Computed values

[PW91] B2 RuNb: DOS within ~0.2 eV of EF = 1.591 states/eV per atom, Fermi velocity averaged over the Fermi surface = 3.095 10⁵ m/s
[DFT (r2SCAN)] intermetallic TlIn2 in P6/mmm, at the lattice parameters of TlBi2: DOS within ~0.2 eV of EF = 0.527 states/eV per atom, Fermi velocity averaged over the Fermi surface = 9.072 10⁵ m/s
[DFT (r2SCAN)] Mn3Ni3SbP2 in P-6: DOS within ~0.2 eV of EF = 0.561 states/eV per atom, spin polarization ratio near the Fermi energy = -15.26 %, largest local magnetic moment (spin contribution) = 3.373 Bohr magnetons
[DFT (PBE)] ordered Ge0.5Sn0.5Te2, two-dimensional crystal (remark: doubtful): DOS within ~0.2 eV of EF = 0.618 states/eV per atom
[revPBE] intermetallic NiCu7 in Cmmm, at 16 GPa: DOS within ~0.2 eV of EF = 0.362 states/eV per atom
[revPBE] Li2TiMoO6 (lithium titanium molybdenum oxide) in P4/mmm (remark: doubtful): DOS within ~0.2 eV of EF = 0.072 states/eV per atom
[r2SCAN+rVV10] NbZrCN in P4/mmm: DOS within ~0.2 eV of EF = 0.346 states/eV per atom, Fermi velocity averaged over the Fermi surface = 8.212 10⁵ m/s
[GFN1-xTB (tight binding)] NbSi4C3Ge2 in P3m1, at 12 GPa: DOS within ~0.2 eV of EF = 0.464 states/eV per atom
[rSCAN] In6GeS in P-6m2: DOS within ~0.2 eV of EF = 0.418 states/eV per atom
[DFT (PBE)] Si4GeC3 in P-43m (remark: doubtful): DOS within ~0.2 eV of EF = 0.116 states/eV per atom
[DFT (PBE)] In2AlN2As in P3m1: DOS within ~0.2 eV of EF = 0.208 states/eV per atom
[DFT (LDA)] ScTaIn2As2 in F222: DOS within ~0.2 eV of EF = 0.466 states/eV per atom
[DFT (r2SCAN)] intermetallic MgZr in P-6m2: DOS within ~0.2 eV of EF = 0.598 states/eV per atom
[DFT (PBE)] YCu in Pm-3m: DOS within ~0.2 eV of EF = 0.601 states/eV per atom, Fermi velocity averaged over the Fermi surface = 5.690 10⁵ m/s
[DFT (PBEsol)] intermetallic NiRu in P4/mmm, at the lattice parameters of NiFe: DOS within ~0.2 eV of EF = 1.107 states/eV per atom, Fermi velocity averaged over the Fermi surface = 4.390 10⁵ m/s, largest local magnetic moment (spin contribution) = 0.000 Bohr magnetons
[DFT (PBEsol)] In3Te2S in I4/mmm, at 1.5 GPa: DOS within ~0.2 eV of EF = 0.427 states/eV per atom